Simulation summary

HSE06 gives Ba2AuP [R-3m, No. 166] a calculated direct band gap of 1.203 eV.

TASK gives Al5P4Sb [R3m] a calculated direct band gap of 1.905 eV.

HSE06 gives FrNa2I2Br [Cm] a calculated direct band gap of 4.122 eV.

HSEsol gives SiGe [P4322] a calculated direct band gap of 0.902 eV.

HSE06 predicts that MgCd2HgS4 [P3m1, No. 156] has a calculated direct band gap of 1.764 eV.

MS2 gives SrInClBr2 [P21/m, No. 11] (-1.2% (001) biaxial strain) a calculated direct band gap of 3.030 eV.

optB86b-vdW predicts that Sn3PtS6Se2 [P3m1, No. 156] has a calculated direct band gap of 1.336 eV.

MN12-SX gives Ga2TeS [R3m, No. 160] (under 2 GPa) a calculated direct band gap of 1.312 eV.

mBEEF predicts that YSeO3F [P21/m] has a calculated direct band gap of 4.770 eV.

HSE06 predicts that Al5P3As2 [Imm2, No. 44] has a calculated direct band gap of 2.178 eV.

HSE06 gives PbMg4SeTe4 [I4/mmm] a calculated direct band gap of 1.386 eV and a harmonic average of the effective mass of holes over crystal directions of 0.309 mₑ.

rSCAN predicts that Al2BP3 [P3m1, No. 156] (uniaxially strained by +3% along [0001], zero transverse strain) has a calculated direct band gap of 1.545 eV.

rVV10 predicts that ZrSn2S6 [R-3, No. 148] has a calculated direct band gap of 0.600 eV.

HISS gives SrZnSO5 [C2/c, No. 15] a calculated direct band gap of 4.717 eV and a harmonic average of the effective mass of holes over crystal directions of 2.105 mₑ.

HSE06 predicts that Ag2Ga2STe3 [C2, No. 5] has a calculated direct band gap of 1.372 eV.

As measured, La2O3 (C-form, Ia-3) has an optical gap of 5.6 eV (film, onset of strong absorption, UV absorption edge). optB86b-vdW gives La2O3 [Pbcn] a calculated direct band gap of 4.002 eV.